Simulation summary

Formula, Case, Functional, Remark, Result
Ti substituting for Si at the coincidence interface of tetragonal MoSi2(110) with Ta-terminated WC-type TaN(0001), "one solute atom per 0.71 nm², matched at 4:9 surface cells, rotated by 0.1°, TaN strained by 2.8% and 2.5%", r2SCAN, "not checked against measurements; an idealized interface, with no sites tried inside the TaN; the host has moments that may be an artifact; the conductor would break within itself first", "free-surface segregation energy from a substitutional site in bulk MoSi₂ (negative if bound), solute on the MoSi₂ fracture surface -1.49 eV"
Si substituting for Mo at the coincidence interface of tetragonal MoSi2(110) with Si-terminated 3C-SiC(111), "interface area per antisite atom 0.71 nm², commensurate at 4:9 surface cells, 0.1° twist, SiC strains -2% / -2.3%", r2SCAN, "not checked against measurements; an idealized interface, with no sites tried inside the SiC", "surface segregation energy of an antisite defect in bulk MoSi₂ to the MoSi₂ fracture surface, negative if bound -4.32 eV"